DFT results

CdZnC4N4S4 (space group I-4, no. 82), neutral point defect V_C, 28-atom supercell, referenced to the pure elements by MACE-MPA-0 (machine-learned potential) (remark: doubtful: it relaxed to a cell whose proportions differ from the given one's by over 8%) => formation energy 1.6 eV
Ti2TaNbB8 (space group Pmmm, no. 47), neutral point defect V_B (site 2 of 2), 24-atom supercell, referenced to the pure elements by PBEsol => formation energy 1.5 eV
Sc2Ge2Te5 (space group P-3m1, no. 164), neutral point defect Ge_i, 36-atom supercell, referenced to the pure elements by rev-vdW-DF2 (remark: doubtful) => formation energy 1.1 eV
TiMoTe4 (space group P-6m2, no. 187), neutral point defect Mo_Ti, +1.5% biaxial (0001) strain, 24-atom supercell, elemental reference states by PET-MAD-S 1.6 (machine-learned potential) (remark: doubtful: it includes the strain energy of another functional's geometry) => formation energy 1.5 eV
In4GaSb5 (space group R3m, no. 160), neutral point defect Ga_i, 30-atom supercell, referenced to the pure elements by r²SCAN (remark: doubtful: it includes the strain energy of another functional's geometry) => formation energy 1.8 eV
2H-gold, neutral point defect V_Au, 36-atom supercell, referenced to the pure elements by PBEsol (remark: doubtful: it includes the strain energy of another functional's geometry) => formation energy 1.4 eV; vs observed: Au (fcc, Fm-3m): vacancy formation energy 0.97 eV (monovacancy, positron annihilation)
InScO3 (space group P63/mmc), neutral In-on-Sc antisite, 30-atom cell, from the pure elements by MACE-MPA-0 (machine-learned potential) => formation energy 5.0 eV
Ga2AsSb (space group Pmm2), neutral Sb-on-As antisite (site 2 of 2), 24-atom cell, from the pure elements by PW91 (remark: doubtful: it includes the strain energy of another functional's geometry) => formation energy 0.5 eV